amorphous InGaZnO4, O atom (neighbours Ga at 2.03 Å (which has 5 O), In at 2.04 Å (4 O), In at 2.22 Å (6 O); 2.34 Å from the defect) at an O vacancy (charge +2; the missing O was bonded to 2 In and 1 Ga; nearest metals In at 2.3 Å, In at 2.5 Å, Ga at 3.0 Å, In at 3.2 Å and Ga at 3.4 Å), 1 eV broadening, energy scale calibrated to ZnO's measured peak by r2SCAN with half a core hole (remark: not checked against measurements; a learned potential made the glass) → O K-edge σ_abs at peak 1 of 4 0.85 Mb, O K-edge XAS peak cross-section (peak 2 of 4) 1.03 Mb, maximum cross-section of the 3rd of 4 peaks in the O K-edge absorption spectrum 0.80 Mb, O K-edge absorption cross section at the 4th of 4 peaks 0.76 Mb